- amorphous In-Zn oxide (In:Zn = 1:2), O atom (bonded to 3 In and 1 Zn; 3.75 Å from the defect) at an O vacancy with two H 4.3 Å away (charge 0; as two H on metals; the missing O was bonded to 4 In; the metals nearest to the vacant site are In at 2.2 Å, In at 2.7 Å, In at 2.7 Å, In at 2.9 Å and Zn at 3.0 Å): LAK on r2SCAN geometries (remark: such values missed their lab check; a learned potential made the glass; includes a lasting rearrangement of the glass) ¹⁷O C_Q 2.28 MHz
- a-InZnO (In:Zn = 1:3), O atom (bonded to 3 In; to 4 In without the defect; 2.90 Å from the defect) at an O vacancy with one H 2.1 Å away (charge -1; as H on metal; the missing O was bonded to 2 In and 2 Zn; the metals nearest to the vacant site are Zn at 1.7 Å, In at 2.0 Å, Zn at 2.3 Å, In at 2.6 Å and Zn at 2.6 Å): LAK on r2SCAN geometries (remark: such values missed their lab check; a learned potential made the glass; it may ionize in a larger cell; metals trap two of the electrons, and in HSE06 such forms are almost never as stable as charge +1) ¹⁷O C_Q 4.02 MHz